Simulation summary

*BH₃ → *BH₂ + *H on Ir(111) predosed with fluorine to 7.8 atoms nm⁻², lateral cell area: 1.03 nm² by r2SCAN+rVV10//rev-vdW-DF2 (remark: the same calculation in rev-vdW-DF2 missed its lab check on clean surfaces' barriers; no saddle was found on the path; the clean surface's value is doubtful) → highest energy along the proposed pathway minus the clean-surface value, both relative to the gas phase 0.15 eV